Simulation summary

CaIn2S4 in P4122, tetragonal by r²SCAN -> stiffness coefficient c11 105 GPa, stiffness coefficient c12 43.4 GPa, stiffness coefficient c13 58.7 GPa, stiffness coefficient c33 84.2 GPa, stiffness coefficient c44 33.2 GPa, stiffness coefficient c66 14.1 GPa
C20H16Cl2N2O4Zn2 in P-1, triclinic by r2SCAN+rVV10 -> stiffness coefficient c45 3.6 GPa, stiffness coefficient c46 -2.8 GPa, stiffness coefficient c56 -1.9 GPa
MgSO4·5H2O in P-1 by r2SCAN+rVV10 -> stiffness coefficient c44 17.9 GPa, stiffness coefficient c55 17.4 GPa, stiffness coefficient c66 19.3 GPa, stiffness coefficient c14 2.8 GPa, stiffness coefficient c15 8.1 GPa, stiffness coefficient c16 -13.2 GPa
Tm3Cu4Si4 in Immm, orthorhombic by r²SCAN -> stiffness coefficient c11 236 GPa, stiffness coefficient c12 76.5 GPa, stiffness coefficient c13 57.8 GPa, stiffness coefficient c22 219 GPa, stiffness coefficient c23 58.5 GPa, stiffness coefficient c33 245 GPa
Cd(CH4N2S)2(SCN)2 in P-1, triclinic by r2SCAN+rVV10 -> stiffness coefficient c45 -4.7 GPa, stiffness coefficient c46 2.2 GPa, stiffness coefficient c56 0.1 GPa
CaRhAl11 in C2/m, monoclinic by r²SCAN -> stiffness coefficient c46 -5.7 GPa
ZrTiS4 in P-3m1 by r2SCAN+rVV10 -> stiffness coefficient c11 146 GPa, stiffness coefficient c12 29.9 GPa, stiffness coefficient c13 9.0 GPa, stiffness coefficient c33 39.7 GPa, stiffness coefficient c44 11.7 GPa, stiffness coefficient c14 -3.0 GPa
ScAg2Zn in Fm-3m by r²SCAN -> stiffness coefficient c11 110 GPa, stiffness coefficient c12 92.5 GPa, stiffness coefficient c44 42.0 GPa
Y5Rh2Bi in I4/mcm, tetragonal by r²SCAN -> stiffness coefficient c11 96.2 GPa, stiffness coefficient c12 54.1 GPa, stiffness coefficient c13 52.1 GPa, stiffness coefficient c33 59.8 GPa, stiffness coefficient c44 23.1 GPa, stiffness coefficient c66 20.4 GPa
SrMgAgGa2 in Imm2, orthorhombic by r²SCAN -> stiffness coefficient c44 32.7 GPa, stiffness coefficient c55 30.3 GPa, stiffness coefficient c66 26.2 GPa
Y2MgAg in P4/mmm, tetragonal by r²SCAN -> stiffness coefficient c11 80.8 GPa, stiffness coefficient c12 48.9 GPa, stiffness coefficient c13 40.4 GPa, stiffness coefficient c33 61.8 GPa, stiffness coefficient c44 34.4 GPa, stiffness coefficient c66 38.1 GPa
Sc2AuGa3 in P3m1, trigonal by r²SCAN -> stiffness coefficient c11 188 GPa, stiffness coefficient c12 90.0 GPa, stiffness coefficient c13 48.2 GPa, stiffness coefficient c33 141 GPa, stiffness coefficient c44 68.5 GPa, stiffness coefficient c14 -4.9 GPa
TiRhZn2 in Pmmn, orthorhombic by r²SCAN -> stiffness coefficient c11 293 GPa, stiffness coefficient c12 124 GPa, stiffness coefficient c13 84.3 GPa, stiffness coefficient c22 208 GPa, stiffness coefficient c23 124 GPa, stiffness coefficient c33 229 GPa
LaIrGeSi2 in I4mm by r²SCAN -> stiffness coefficient c11 221 GPa, stiffness coefficient c12 68.0 GPa, stiffness coefficient c13 77.4 GPa, stiffness coefficient c33 221 GPa, stiffness coefficient c44 61.4 GPa, stiffness coefficient c66 64.0 GPa
Nb3ZnC2 in P63/mmc, hexagonal by r²SCAN -> stiffness coefficient c11 393 GPa, stiffness coefficient c12 103 GPa, stiffness coefficient c13 125 GPa, stiffness coefficient c33 278 GPa, stiffness coefficient c44 126 GPa
FeAu2 in I4/mmm, tetragonal by r²SCAN -> stiffness coefficient c11 200 GPa, stiffness coefficient c12 122 GPa, stiffness coefficient c13 130 GPa, stiffness coefficient c33 176 GPa, stiffness coefficient c44 37.8 GPa, stiffness coefficient c66 23.7 GPa
SbS8Cl3 in P-1 by r2SCAN+rVV10 -> stiffness coefficient c44 5.1 GPa, stiffness coefficient c55 6.8 GPa, stiffness coefficient c66 7.0 GPa, stiffness coefficient c14 1.1 GPa, stiffness coefficient c15 -0.2 GPa, stiffness coefficient c16 1.1 GPa
TiMnSb in P4/nmm, tetragonal by r²SCAN -> stiffness coefficient c11 131 GPa, stiffness coefficient c12 76.0 GPa, stiffness coefficient c13 50.3 GPa, stiffness coefficient c33 166 GPa, stiffness coefficient c44 32.8 GPa, stiffness coefficient c66 79.4 GPa
Ba2Co(SeO3)2Cl2 in Pnnm, orthorhombic by r2SCAN+U -> stiffness coefficient c44 19.9 GPa, stiffness coefficient c55 34.8 GPa, stiffness coefficient c66 29.2 GPa
MoSb in P4/nmm, tetragonal by r2SCAN+rVV10 -> stiffness coefficient c11 183 GPa, stiffness coefficient c12 24.6 GPa, stiffness coefficient c13 34.1 GPa, stiffness coefficient c33 91.4 GPa, stiffness coefficient c44 18.3 GPa, stiffness coefficient c66 73.5 GPa
CaY2Zn4Si4 in Immm, orthorhombic by r²SCAN -> stiffness coefficient c44 58.2 GPa, stiffness coefficient c55 56.5 GPa, stiffness coefficient c66 51.9 GPa
AsSeS in C2/m by r2SCAN+rVV10 -> stiffness coefficient c11 55.4 GPa, stiffness coefficient c12 3.2 GPa, stiffness coefficient c13 -4.9 GPa, stiffness coefficient c22 82.6 GPa, stiffness coefficient c23 35.9 GPa, stiffness coefficient c33 79.5 GPa
C7H14ClNO6 in P-1, triclinic by r2SCAN+rVV10 -> stiffness coefficient c24 -1.3 GPa, stiffness coefficient c25 -2.3 GPa, stiffness coefficient c26 3.2 GPa, stiffness coefficient c34 2.0 GPa, stiffness coefficient c35 -5.2 GPa, stiffness coefficient c36 3.0 GPa
Y8ZnP3Te4 in R-3m, rhombohedral by r2SCAN+rVV10 -> stiffness coefficient c11 130 GPa, stiffness coefficient c12 37.5 GPa, stiffness coefficient c13 51.9 GPa, stiffness coefficient c33 117 GPa, stiffness coefficient c44 59.0 GPa, stiffness coefficient c14 -21.4 GPa